Task: estimate the r2SCAN meta-GGA result for the (111) surface of TiW7 (P4/mmm).
Answer: electron work function 4.15 eV

Q: What does the RPA on the bulk modulus (on r2SCAN's orbitals) give for tetragonal ordered CdGe₀.₅Si₀.₅P₂ (I-4, no. 82)?
A: The random phase approximation (RPA) bulk modulus B is 83.4 GPa.

Task: estimate the r2SCAN meta-GGA result for tetragonal Li₃Pd₂H₄ (I4/mmm, no. 139).
Answer: net spin moment 0.00 Bohr magnetons per atom

Task: estimate the r2SCAN+rVV10 result for a (210)-oriented surface of orthorhombic tetraarsenic trisulfide (Pnma, no. 62).
Answer: surface energy σ 0.16 J m-2

Task: estimate the derived from the RPA on formation and cohesion (on r2SCAN's orbitals) result for tetragonal Nb₂S (P4/nmm, no. 129).
Answer: negative of the RPA specific enthalpy of formation 0.973 kJ/g

Q: What does r2SCAN meta-GGA give for orthorhombic ZnAl₄As₄Se (Pmn2₁, no. 31)?
A: The net spin moment is 0.00 Bohr magnetons per atom.

Q: What does r2SCAN+rVV10 give for triclinic NaHoCl₄ (P-1, no. 2)?
A: The D_calc is 3.79 g/cm3 and the decomposition energy ΔE_d (compound minus competing phases) is -5 meV/atom.

Task: estimate the r2SCAN meta-GGA result for orthorhombic Cd₂ZnS₃ (Cmc2₁, no. 36).
Answer: bulk modulus K 66 GPa

Task: estimate the r2SCAN meta-GGA result for SrBiO3 (P21/c).
Answer: shear modulus of elasticity 56 GPa and elastic modulus 145 GPa

Task: estimate the r2SCAN meta-GGA result for a (102)-oriented surface of CaBe2Ge2-type BaPt₂As₂ (remark: perhaps lowered by a distortion).
Answer: surface energy σ 0.62 J m-2

Task: estimate the r2SCAN meta-GGA result for monoclinic Sr₂P₂Se₆ (P2₁/c, no. 14).
Answer: bulk modulus K 30 GPa

Task: estimate the r2SCAN meta-GGA result for cubic gadolinium zirconate (Fd-3m, no. 227).
Answer: max. AM spin splitting 0.16 eV, average AM spin splitting 0.024 eV and energy gain of the most stable altermagnetic configuration over the lowest non-altermagnetic one -0.1 meV per magnetic atom

Task: estimate the r2SCAN meta-GGA result for the (100) surface of CdZn4Se4S (Imm2).
Answer: surface energy σ 0.42 J m-2

Q: What does r2SCAN meta-GGA give for a (011)-oriented surface of triclinic MnFe₄Ga (P-1, no. 2)?
A: The electron work function is 4.17 eV.

Q: What does a search for hops corrected in HSE06 (with a learned potential, which alone relaxed some or all structures) give for tetragonal Ba₃Sc₂O₆ (I4/mmm, no. 139) (ion: O, by: vacancy, directions: 1)?
A: The V_O hopping barrier E_mig for the easiest percolating pathway at the HSE06 level is 0.45 eV.

Q: What does r2SCAN meta-GGA give for a (310)-oriented surface of cubic Hf₃ZnO (Pm-3m, no. 221) (remark: perhaps lowered by a distortion)?
A: The surface energy σ is 1.48 J m-2.